First-principles data

Crystal & Case & Theory & Substitutional energy [eV] \\
\hline
BGO (Bi4Ge3O12) & selenium incorporated on the bismuth sublattice (Se_Bi), sublattice concentration 1/8 & GGA-PBEsol & 4.35 \\